We ran HSE06-D3(BJ)//r²SCAN+rVV10 on the etch step (*Si)SiI3 → *SiI + SiI2(g) (SiI2 leaving) on hydrogen-terminated silicon (111) with one Si-H bond per top-layer atom (cell area 1.15 nm²) (remark: its k-points omit Γ, so the gap may be too wide) and found that its lowest unoccupied orbital energy ε_LUMO of the slab relative to E_vac (post-step, any volatile product removed) is -3.61 eV.